orthorhombic Hf0.5Zr0.5O2 between TiN(111) electrodes with 5.6 more O per nm², O atom (bonded to 2 Hf at 2.05 to 2.30 Å and 2 Zr at 2.10 to 2.46 Å; 2.5 Å from the defect's centre; 4.1 Å into the orthorhombic Hf0.5Zr0.5O2 from the electrode's outer plane that the polarization points away from) at an O vacancy (4.0 Å into the orthorhombic Hf0.5Zr0.5O2 from the electrode's outer plane that the polarization points away from) in a stack by LAK ΔSCF on r2SCAN geometries (remark: atoms' shifts narrowly missed their lab check; one small model of the interface; the oxide has a head-to-head domain wall) => defect-induced shift in the O 1s binding energy of the same atom -0.06 eV
Zn_3 on α-cristobalite SiO<sub>2</sub>(101) with 4.9 F/nm², lowest-energy 2D structure, lying flat by r2SCAN+rVV10 (remark: the flat form isn't level) => smallest Zn-Zn separation within the cluster 2.72 Å, minimum distance to surface F atoms 3.21 Å, Σq_Bader over the cluster atoms 0.09 e, m<sub>s</sub> of the cluster (Hirshfeld, net) 0.0 μB, cluster–support adhesion energy, E<sub>adh</sub> (gas-phase cluster fixed in the adsorbed geometry as reference, positive for binding) 0.33 eV
pristine (111) facet of Au, ordered monolayer of the phosphonic acid C18H39O3P (R-PO(OH)2 → RPO3* + H2, R = octadecyl), surface density 3.43 molecules per nm², 1 in each cell by optB88-vdW on rev-vdW-DF2 geometries (remark: this kind of calculation missed its lab check; such changes were mostly too negative; noisy by about 0.05 eV; without the herringbone reconstruction) => work function shift relative to the uncoated surface -0.02 eV
4H-SiC, scandium incorporated on the silicon sublattice neighboring a carbon antisite on the silicon site, 4H polytype, charge 0, spin 1/2, on the hexagonal site of Si and the quasi-cubic site of Si, about Cs symmetry, nucleus: C with 4 Si at 1.88 Å, 2.9 Å from the atom with the most spin, mean of 2 alike by DFT-HSE06 => A(¹³C) principal value (smallest in magnitude) 13.5 MHz, A(¹³C) principal value (second largest in magnitude) 13.8 MHz, principal ¹³C hyperfine coupling constant of largest magnitude 28.6 MHz, core-polarization correction to the ¹³C Fermi-contact hyperfine coupling -5.03 MHz
C (Fd-3m), interstitial carbon neighboring arsenic at a substitutional site, charge 0, spin 1/2, about Cs symmetry, nucleus: As with 5 C at 1.79 to 2.01 Å, part of the defect, 2.41 Å from the atom with the most spin by r2SCAN on HSE06 geometries (remark: its atoms moved far from the named sites; the isotropic part lacks core polarization; in a test radical the isotropic part was over 25% off the all-electron value) => Fermi contact hyperfine constant of ⁷⁵As 3.59 MHz, b(⁷⁵As) (anisotropic hf term, A∥ = a + 2b) 1.02 MHz
surface reaction N<sub>2</sub>H<sub>4</sub>* → NH<sub>2</sub>NH* + H* over Ir(111) in the presence of 1.9 adsorbed acac groups per nm², 1.61 nm² cell, acac: acetylacetonate by optB88-vdW//rev-vdW-DF2 (remark: the same calculation in rev-vdW-DF2 missed its lab check on clean surfaces' barriers; the clean surface's cell may differ in width) => TS energy shift, covered minus clean surface, gas-referenced 0.08 eV
glassy InGaZnO<sub>4</sub>, O atom (of those within 4 Å) whose 1s level changes most at an O vacancy (charge +2) by LAK with a full core hole on r2SCAN geometries (remark: such values missed their lab check; a learned potential made the glass; some sites include a lasting rearrangement of the glass) => mean change in the first moment of the O K-edge absorption spectrum of each atom on introducing the defect, over the 11 O atoms bonded to 1 In, 1 Ga and 2 Zn -0.15 eV
TiSi<sub>2</sub> (Cmcm), C49, axes ordered a < c < b, [010] uniaxial tension, transverse and shear stresses relaxed by DFT-PBEsol => σ<sub>true</sub> at 15% tensile strain 18.4 GPa, σ<sub>true</sub> at 17.5% tensile strain 20.2 GPa, σ<sub>true</sub> at 20% tensile strain 21.7 GPa, σ<sub>true</sub> at 22.5% tensile strain 22.9 GPa, σ<sub>true</sub> at 25% tensile strain 23.5 GPa, σ<sub>true</sub> at 27.5% tensile strain 23.0 GPa
missing aluminum atom near the interface of Al<sub>0.25</sub>Ga<sub>0.75</sub>N coherently grown on GaN(0001), 6.1 Å into the Al<sub>0.25</sub>Ga<sub>0.75</sub>N from interface 2, the N-face (000-1) of GaN against Al<sub>0.25</sub>Ga<sub>0.75</sub>N, site bonded to 4 N by TASK (remark: one site in one model; the defect moves or rebonds away from this site; a broken-symmetry spin state; the same calculation in HSE06 missed its lab check) => effective correlation energy U (negative for negative-U behavior), charge state +2 -1.02 eV, effective correlation energy U (negative for negative-U behavior), charge state +1 0.35 eV
theta-Al<sub>2</sub>O<sub>3</sub> (C2/m), magnesium incorporated on the aluminum sublattice, charge +1, spin 1, on the Al site with 6 O at a mean 1.93 Å, about Cs symmetry, nucleus: O with 3 Al at 1.77 to 1.90 Å, 3.06 Å from the atom with the most spin by r2SCAN on HSE06 geometries (remark: in a test radical the isotropic part was over 25% off the all-electron value) => isotropic hyperfine interaction with the oxygen-17 nucleus -3.60 MHz, electron–nuclear dipolar coupling constant T for ¹⁷O (A∥ = A<sub>iso</sub> + 2T) -3.87 MHz
bare W(110), Cl atom (bonded to 3 W of the surface) of the adsorbed product of the step AlCl3 → AlCl2* + Cl*, coverage 0.88 per nm² by r2SCAN ΔSCF on r2SCAN+rVV10 geometries (remark: its lab check passed, but had no case like this; the product may have lower forms) => Cl 2p3/2 binding energy (referenced to the Fermi level, calibrated to one measured line) 199.58 eV
surface step C<sub>2</sub>H<sub>4</sub>* + O* → CH<sub>2</sub>CH* + OH* on the (100) face of rhodium by rev-vdW-DF2 => TS C···H distance (bond cleavage) 1.39 Å, TS H···O distance (bond formation) 1.23 Å, rigid-slab imaginary frequency at the first-order saddle point, given as a positive number 1469 cm^-1, net Bader charge of the adsorbate at the transition state -0.75 e, ZPE correction to the forward barrier -0.11 eV
bare (110)-oriented In<sub>0.5</sub>Ga<sub>0.5</sub>As surface, recoil ejection of In from the surface, outward normal impulse on the indium atom, bound to the surface via 3 arsenic neighbors and recessed 0.71 Å from the highest atom, recoil energy 6.059 eV, one trajectory in a 1.46 nm² cell at 0 K by r2SCAN molecular dynamics => local moment μ_In (within atomic spheres, t = 16.68 fs) 0.00 μB, local moment μ_In (within atomic spheres, t = 35.16 fs) 0.00 μB, local moment μ_In (within atomic spheres, t = 52.34 fs) 0.05 μB, local moment μ_In (within atomic spheres, t = 74.9 fs) 0.01 μB, local moment μ_In (within atomic spheres, t = 98.77 fs) 0.01 μB, local moment μ_In (within atomic spheres, t = 119.97 fs) 0.01 μB
Si–N bond cleavage by aqueous H<sub>2</sub>F<sub>3</sub>⁻ in the silicon nitride cluster model SiH(OH)<sub>2</sub>-NHSiH<sub>3</sub>, associative pathway, 3 additional explicit waters, etchant concentration 1 mol/L by B3LYP-D4/C-PCM (remark: this method missed its lab check; ωB97M-V's Si-N barriers are far below those from measured etch rates) => Gibbs free energy increase at 25 °C between the two points that define the ωB97M-V barrier 44.5 kJ/mol
GaEt3 adsorbed on fluorinated bixbyite In2O3(111), with 3.4 bridging F per nm², coverage 0.56 per nm², intact by RPBE-D3//r2SCAN+rVV10 (remark: not checked against measurements; at best metastable, as a reacted form is lower in r2SCAN+rVV10) => adsorption energy, negative when adsorption is favourable -0.85 eV
In-Ga-Zn oxide (amorphous, 2:1:3 metal atomic ratio), Zn atom (bonded to 4 O; to 5 O without the defect; 2.99 Å from the defect) at an O vacancy holding one H (charge +1; as H on metal; the missing O was bonded to 2 In and 2 Zn; nearest metals Zn at 2.0 Å, In at 2.3 Å, In at 2.3 Å, Zn at 3.0 Å and Zn at 3.1 Å) by DFT-r2SCAN (remark: not checked against measurements; a learned potential made the glass; without the cell's charged background, about 0.2 eV higher per unit of positive charge; with the core hole its sign may differ) => Zn 1s XPS binding energy shift (initial-state approximation) referenced to the mean of all Zn sites in the defect-free film 0.46 eV, initial-state Zn 1s core-level binding energy shift relative to the same atom in the defect-free structure 0.45 eV
Mo3Si (Pm-3n), interstitial He, another low site, He next to 3 Mo and 1 Si, 1.66 Å from the nearest ideal Si site by RPBE on rescaled r2SCAN geometries (remark: not checked against measurements) => energy above the r2SCAN ground-state configuration (He coordinated by 3 Mo and 2 Si, ZPE not included) 0.25 eV
Al(CH<sub>3</sub>)Cl adsorbed on the Al-terminated Ni<sub>2</sub>Al<sub>3</sub>(10-11) surface by rev-vdW-DF2 (remark: this method missed its lab check) => formation energy (reference phases: Al(s), CH<sub>4</sub>(g), HCl(g), H<sub>2</sub>(g)) -1.64 eV
bare nickel (100) facet, etch step HF(g) → F (on 2 Ni) + H (on 2 Ni) (HF breaking its H-F bond), simulation cell with a 0.96 nm² cross-section parallel to the surface by rev-vdW-DF2//r2SCAN+rVV10 (remark: not checked against measurements) => adsorption energy E<sub>ads</sub> prior to reaction, with negative values for exothermic adsorption -0.07 eV, energy of the product relative to the separated reactants -0.83 eV
polar Pca2_1 Hf<sub>0.5</sub>Zr<sub>0.5</sub>O<sub>2</sub>(001) slab between the (110) faces of two molybdenum electrodes shorted together, 8 cation planes thick, ordered alloy, bcc Mo strained to fit the film, abrupt single-domain model, polarization counted from cubic fluorite, with Zn in place of all the outermost cations and 1 O removed for each outermost cation at its top interface, polarized away from the top interface by r2SCAN+rVV10 (remark: not checked against measurements) => zero-field out-of-plane polarisation of the structure at the film centre, referenced to the cubic fluorite phase 47.0 μC/cm², mid-film electric displacement 44.3 μC/cm², out-of-plane strain ε<sub>33</sub> at the film's midplane (reference: bulk at the same in-plane lattice) 0.2 %, bulk-averaged out-of-plane polar cation–anion offset Δz<sub>bulk</sub> 0.29 Å
bare (101) surface of anatase TiO<sub>2</sub>, F atom (bonded to C, and to Ti of the surface) of intact adsorbed octafluorocyclobutane, coverage = 0.86/nm2 by r2SCAN ΔSCF on r2SCAN+rVV10 geometries (remark: not checked against measurements) => F 1s binding energy shift relative to F bonded to C in gas-phase C<sub>4</sub>F<sub>8</sub> -0.69 eV, F 1s CLS in the initial-state approximation, relative to F bonded to C in isolated C<sub>4</sub>F<sub>8</sub> molecules 0.82 eV, final-state effect on the F 1s core-electron binding energy shift from F bonded to C in gaseous C<sub>4</sub>F<sub>8</sub> -1.51 eV
amorphous oxide of Ga and Zn in the atomic ratio 2:1, Ga atom (bonded to 4 O at 1.81 to 1.89 Å), pristine structure from quench run 7 by HSE06 on r2SCAN geometries (remark: such values missed their lab check; a learned potential made the glass) => ⁷¹Ga C_Q 23.7 MHz
baddeleyite-type HfO<sub>2</sub>, fluorine interstitial neighboring titanium incorporated on the hafnium sublattice, defect charge of -1 by DFT-r2SCAN => QTAIM charge of a single O atom 1.3 Å away from the defect centre -1.21 e, QTAIM charge of a single O atom 2.0 Å away from the defect centre -1.32 e, QTAIM charge of a single O atom 2.1 Å away from the defect centre -1.32 e, QTAIM charge of a single O atom 2.2 Å away from the defect centre -1.23 e, QTAIM charge of a single Hf atom 2.2 Å away from the defect centre 2.67 e, QTAIM charge of a single Hf atom 2.3 Å away from the defect centre 2.67 e
In interstitial near the amorphous Al<sub>2</sub>O<sub>3</sub>/amorphous InGa<sub>3</sub>Zn<sub>2</sub>O<sub>8</sub> interface, 2.8 Å into the amorphous InGa3Zn2O8 from interface 1, bonded to 6 O at charge +3, bonded to 1 Ga + 3 O at charge +1, Fermi level at the VBM of amorphous InGa3Zn2O8, against tetragonal In by DFT-HSE06 (remark: one site in one model; includes a wider rearrangement of the stack; not converged with the cell's size; a hybrid's energy for a metal is a doubtful reference; not checked against measurements) => E<sub>f</sub> (q = +3) -6.95 eV
β-Si<sub>3</sub>N<sub>4</sub>, oxygen interstitial neighboring an oxygen interstitial, spin magnetic moments of 0 and 1 μB in charge states 0 and -1, respectively, metastable in charge state -1 by DFT-r2SCAN (remark: a lower electronic state was found; such barriers missed their lab check, and real ones can be far lower) => classical hole trapping barrier from configuration-coordinate potential energy curves, defect charge -1 before capture 0.07 eV, Marcus barrier for hole capture in charge state -1 0.02 eV
reconstructed hydroxylated hexagonal La<sub>2</sub>O<sub>3</sub>(0001) with OH groups after adsorption of 3.3 HF/nm², simulation cell with a 1.20 nm² cross-section parallel to the surface by r2SCAN+rVV10 (remark: a rebuilt layer, which a real surface needn't reach) => N<sub>broken</sub> (back bonds, per cell) 9
short-circuited ZrB<sub>2</sub>(0001)/Al<sub>0.75</sub>Y<sub>0.25</sub>N(0001)/ZrB<sub>2</sub>(0001) capacitor with a wurtzite film and B-terminated electrodes, 8 cation layers thick, ordered alloy with zigzag minority-cation chains, AlB<sub>2</sub>-type ZrB<sub>2</sub> strained to match the film, abrupt interfaces, single domain by LDA on r2SCAN+rVV10 geometries (remark: not checked against measurements; the electrode is strained by up to 5.6%) => normal component of the electric field within the film (negative if directed against the polarisation) 5.2 MV/cm
AlGaSe<sub>2</sub>Te monolayer of the α-In<sub>2</sub>Se<sub>3</sub> structure type, stacked Se-Al-Te-Ga-Se upward from the bottom, relaxed from a polar seed structure with metal-anion tetrahedra below and octahedra above by r2SCAN+rVV10 (remark: not checked against measurements; rough, as the gap is nearly or fully closed; the polar form is unstable; another form is lower than the polar one) => r(Al–Se) at the 4-coordinate Al site 2.47 Å, r(Al–Te) at the 4-coordinate Al site 2.52 Å, r(Ga–Se) at the 6-coordinate Ga site 2.53 Å, r(Ga–Te) at the 6-coordinate Ga site 2.86 Å
CoAl (Pm-3m), stretched along [100] with all other stress components relaxed to a constant 4 GPa hydrostatic pressure, stress and strain in excess of their hydrostatic values by DFT-r2SCAN (remark: run without spin, though a magnetic state lies lower at the highest stress; past the first instability in r2SCAN) => strain perpendicular to both the pulling direction and [010] at 57.5% axial extension -11.3 %, strain perpendicular to both the pulling direction and [010] at 60% axial extension -11.5 %, strain perpendicular to both the pulling direction and [010] at 62.5% axial extension -11.6 %, strain perpendicular to both the pulling direction and [010] at 65% axial extension -11.8 %, strain perpendicular to both the pulling direction and [010] at 67.5% axial extension -12.0 %, strain perpendicular to both the pulling direction and [010] at 70% axial extension -12.1 %
rhombohedral LaAlO<sub>3</sub>, lanthanum vacancy, μ<sub>tot</sub>(q = -1) = 2 μB, μ<sub>tot</sub>(q = -2) = 1 μB by HISS (remark: from an extrapolated curve; such values missed their lab check) => lattice relaxation energy in charge state -1, starting from the relaxed structure of charge state -2 1.36 eV, S (q = -1, from the q = -2 geometry) 47
single Zn adatom at a close-packed step of Ta(110) by r2SCAN+rVV10 (remark: this method missed its lab check on barriers; the program warned about an electronic state; the slab's magnetism may be an artefact) => terrace hopping barrier, upper terrace 0.199 eV, descent saddle-point energy for the hop mechanism, relative to the upper-edge adsorption site 0.477 eV, additional step-edge barrier for hopping down, taken as descent saddle energy minus terrace saddle energy 0.351 eV, energy barrier for an adatom at the upper step edge to descend by exchange with a step-edge atom 0.844 eV, Ehrlich–Schwoebel barrier for exchange (step-descent saddle energy minus terrace saddle energy) 0.718 eV
surface reaction CH<sub>2</sub>N(CH)CH<sub>2</sub>CH<sub>2</sub>N_ads → CHN(CH)CH<sub>2</sub>CH<sub>2</sub>N_ads + H_ads on CoSi<sub>2</sub>(110), Co/Si termination by harmonic transition-state theory on r2SCAN+rVV10//rev-vdW-DF2 (remark: the same calculation in rev-vdW-DF2 missed its lab check on barriers) => log10(k<sub>f</sub>/s⁻¹) at 200 °C 9.7, log10(k<sub>f</sub>/s⁻¹) at 300 °C 10.4, log10(k<sub>f</sub>/s⁻¹) at 400 °C 10.9, common logarithm of the rate constant of the back reaction in s⁻¹ per site, at 300 °C and unit coverages 8.9